DFT results

According to PBEsol, the Σ7 (111) twist grain boundary in fcc Rh (remark: the same calculation in r2SCAN missed its lab check) has a GB energy of 0.741 J/m^2.